Calculations on In3GaN3Sb [#38] with DFT (r2SCAN) yield an E_f of 0.1 eV per atom.
With SCAN, we obtain for Ta5Al [#65] (remark: doubtful: it includes the strain energy of another functional's geometry) an E_f of -0.1 eV per atom.
With r2SCAN+D3(BJ), we obtain for AsS2 [#166] an E_f of -0.1 eV per atom.
Calculations on ScNi2Sb [#225] with DFT (r2SCAN) (remark: doubtful: it includes the strain energy of another functional's geometry) yield an E_f of -0.5 eV per atom.
Calculations on Ti3Mo5 [Im-3m] with SevenNet-l3i5 (machine-learned potential) yield an E_f of -0.2 eV per atom.
Calculations on Na2AuBi3ZrS8 [C2/m] with DFT (r2SCAN) yield an E_f of -0.8 eV per atom.
With PET-OMat-S (machine-learned potential), we obtain for V5Cr3 [#123] an E_f of -0.1 eV per atom.
Calculations on Sc3RhCu2Al3 [P-62m] with MACE-MPA-0 (machine-learned potential) (remark: doubtful: it relaxed to a cell whose proportions differ from the given one's by over 8%) yield an E_f of -0.6 eV per atom.
Calculations on InSb4Te7 [P-3m1] with rev-vdW-DF2 yield an E_f of -0.1 eV per atom.
Calculations on V3S [#121] with hybrid DFT (HSE06) (remark: doubtful: it includes the strain energy of another functional's geometry) yield an E_f of -0.7 eV per atom.
With DFT-PBEsol, we obtain for HfGe2SiO8 [#59] an E_f of -2.3 eV per atom.
Calculations on Na2ZnSiSe4 [I-42m] with vdW-DF-C09 (remark: doubtful: it includes the strain energy of another functional's geometry) yield an E_f of -0.7 eV per atom.
With DFT-PBEsol, we obtain for TaRu4Al3 [#65] an E_f of -0.7 eV per atom.
With RPA@r2SCAN, we obtain for CoWS2Se2 [#164] an E_f of -0.4 eV per atom.
Measurements on PbS (Fm-3m) find a formation enthalpy of -100.4 kJ/mol (298 K). With PET-OMAD-S (machine-learned potential), we obtain for PbS [I4/mmm] an E_f of -0.6 eV per atom.
With DFT-PBEsol, we obtain for K2TaBiSe6 [#146] (remark: doubtful: the cells may differ in a second way, such as a distortion that only some of them made, so their differences needn't come from the stated change) an E_f of -0.6 eV per atom.